- NaLiTaNbO6 (R3): SevenNet-0 (machine-learned potential) elastic constant C44 18.63 GPa, highest zone-centre vibration of the computed cell 762.6 cm⁻¹, energy of mixing from NaLiNb2O6 and NaLiTa2O6 in the R3 structure 1.719 meV/atom, Poisson's ratio (Hill average) 0.302, longitudinal speed of sound in a polycrystal 4.552 km/s, transverse speed of sound in a polycrystal 2.425 km/s
- CdBaOSe (Pm): GGA-PBE density 5.725 g/cm³, mean distance to the nearest neighbour 2.443 Å, lattice constant a 7.191 Å, lattice constant b 3.922 Å, lattice constant c 14.25 Å, β of the conventional cell 95.56 °
- GaCa4LiAs4 (Cm): GGA-PBE shortest distance between two atoms 2.479 Å
- lithium selenoindate (LiInSe2) (R3m): MACE-MPA-0+D3(BJ) (machine-learned potential) volume 25.6 Å³/atom
- GeSi2O6 (C2), neutral missing Ge atom, 36-site supercell, all Δμ = 0 relative to the elemental phases: GGA-PBE (remark: doubtful: it includes the strain energy of another functional's geometry) formation energy 12.21 eV
- CuVOTe (P4/nmm): CHGNet 0.3.0 (machine-learned potential) volume 16.7 Å³/atom
- Mg2Sr3BaP3Cl3 (Cm): GGA-PBE (remark: doubtful: it includes the strain energy of another functional's geometry) energy of mixing from Ba4Mg2P3Cl3 and Sr4Mg2P3Cl3 in the C2/m structure -9.263 meV/atom
- lithium iron dioxide (LiFeO2) (R-3m): r²SCAN magnetic moment 1.25 μB/atom